Simulation summary

DFT-PBE gives Al2N4NbO2Ta (P1) (+2% biaxial strain in the (001) plane) a lattice constant a of 5.560 angstrom, a unit cell dimension b of 5.950 angstrom, a c-axis length of 5.752 angstrom, a mass per unit volume of 4.095 g/cm^3, a mean NN distance of 1.846 angstrom and a shortest bond length from Al to its first coordination sphere of 1.777 angstrom.
MACE-MPA-0 (machine-learned potential) gives a two-dimensional (2D) nanosheet of ordered W0.5Mo0.5S2 (+1% uniaxial strain in its plane, at right angles to a shortest lattice vector) an energy relative to the unstrained structure of 1.281 meV per atom and a uniaxial stress (tension positive) of 1.393 N/m.
DFT-r2SCAN gives WMoN (tungsten molybdenum nitride) (I-4m2) a calculated band-gap energy of 0.00 eV.
DFT (LDA) predicts that AuAlBr4 (gold aluminum bromide) (R-3m) has a density of states N(E) averaged over approximately EF ± 0.2 eV of 0.655 states/eV per atom.
PET-MAD-S 1.6 (machine-learned potential) predicts that the In-Al compound InAl2 (P-3m1) has an atomic volume of 19.2 A^3/atom.
PBEsol+D3(BJ) predicts that SrSnO2 (strontium tin oxide) (P4mm) (remark: doubtful: it relaxed to a cell whose proportions differ from the given one's by over 8%) has a lowest optical-branch frequency at the BZ center (negative for an imaginary mode) of 133.8 cm^-1.
PW91 predicts that rutile niobium dioxide has a density of states N(E) averaged over approximately EF ± 0.2 eV of 0.524 states/eV per atom.
DFT-PBE gives Sn3HfF10 (Pmmm) (at 3 GPa) a calculated minimum direct band gap of 2.373 eV.